Task: estimate the DFT-r2SCAN result for cubic Al4BaLa (space group F-43m).
Answer: density 4.48 g/cm³, energy above competing phases 56 meV/atom, cohesive energy 3.75 eV/atom and states at Fermi level 0.45 per eV per atom